Calculated properties

* YTlSSe [P-6m2], -3.6% uniaxial strain along [0001], other dimensions held: PET-MAD-S 1.6 (machine-learned potential) min. optical phonon freq. at Γ (imag. as negative) 37.61 1/cm
* SrLiZn2Ga [Imm2, #44]: DFT-PBEsol E_form -0.19 eV/atom
* KBrCl2 [R-3m, #166], +4.5% shear strain between [1-100] and [0001]: DFT-r2SCAN min. optical phonon freq. at Γ (imag. as negative) 81.90 1/cm, average ε∞ 2.509, n∞ (orientational average) 1.584
* Ru3Al5 [Cmm2, #35]: SOGGA density of states within about 0.2 eV of the Fermi energy 0.283 states/eV per atom
* indium orthovanadate-V, +1.5% biaxial strain in the (100) plane: optB86b-vdW theoretical bandgap energy 1.54 eV
* Hf3Ru2Ni [P4/mmm, #123]: SevenNet-l3i5 (machine-learned potential) compression modulus 182 GPa
* AgBiF4 [I41/amd, #141]: DFT-r2SCAN electron effective mass 1.13 m0
* LaZr3 [P4/mmm]: AM05 E_form 0.10 eV/atom
* Cd2MnI6 [P-31m, #162]: r²SCAN+rVV10 E_form -1.02 eV/atom
* Cu3Au-type TaIr3, at 2 GPa: HSE12 theoretical bandgap energy 0.00 eV
* Zr3IrAu2Zn3 [P-62m]: DFT (LDA) density of states within about 0.2 eV of the Fermi energy 0.647 states/eV per atom
* ordered CdPbAs0.5PSb0.5 [C2, #5]: DFT-HSE06 (remark: doubtful: it includes the strain energy of another functional's geometry) E_form 0.04 eV/atom
* ordered LuSBr0.5I0.5 [Pmm2, #25]: HSE06+D3(BJ) mean atomic volume 28.7 Å³/atom
* stannite-type copper zinc tin sulphide, +0.75% uniaxial strain along [100]: DFT-r2SCAN min. optical phonon freq. at Γ (imag. as negative) 74.73 1/cm
* Mg2LaBiO6 [R-3]: DFT-PBEsol min. optical phonon freq. at Γ (imag. as negative) 92.04 1/cm, average ε∞ 4.596, n∞ (orientational average) 2.144, optical anisotropy Δn (ne − no) 0.118
* Fr2LaInI6 [Fm-3m, #225]: DFT-PBEsol E_form -1.45 eV/atom
* YAu4Ag2 [I4/mmm, #139]: r²SCAN+SOC density of states within about 0.2 eV of the Fermi energy 0.495 states/eV per atom
* C54 titanium disilicide, -1.6% biaxial strain in the (100) plane: DFT-r2SCAN density of states within about 0.2 eV of the Fermi energy 0.329 states/eV per atom, orientationally averaged unscreened plasma frequency 5.356 eV, ρ × λ (directional average) 12.22 10⁻¹⁶ Ω m², E_strain 8.977 meV atom⁻¹, average in-plane stress (tensile positive) -6.720 GPa [expt.: unstrained TiSi2 (Fddd): plasma energy = 4.2 eV (optical)]
* ordered AlP0.75Sb0.25 [Amm2, #38], +2% uniaxial strain along [100]: B1WC theoretical Eg^dir 1.361 eV
* InBSb2 [R3m, #160]: DFT (LDA) (remark: doubtful: it includes the strain energy of another functional's geometry) E_form 0.37 eV/atom
* L10 CoPd: LDA (VWN) density of states within about 0.4 eV of the Fermi energy 1.299 states/eV per atom, spin polarisation in the vicinity of the Fermi level -71.77 %, largest on-site spin moment 1.894 μ_B [expt.: CoPd (phase not stated): ordered moment = 2 μB (for Co, neutron diffraction)]
* Mo3Nb3Pt2 [R32, #155]: SevenNet-0 (machine-learned potential) second-order elastic constant C44 58.41 GPa, isotropic Poisson ratio (VRH) 0.415, polycrystalline longitudinal elastic wave velocity vl 4.902 km s⁻¹, transverse sound velocity vt of the polycrystalline aggregate 1.867 km s⁻¹, Debye characteristic temperature from elastic data 246.6 K
* Hf2CrN3 [Immm, #71]: OFR2 total magnetic moment per atom 0.41 μ_B/atom
* Zr3VP4 [P3m1, #156]: DFT-PBEsol ρ 5.513 g/cm^3, nearest-neighbor distance averaged over all atoms 2.513 angstrom, lattice parameter a 3.601 angstrom, cell length c 12.03 angstrom, avg. NN distance at the Zr site (6 neighbors) 2.614 angstrom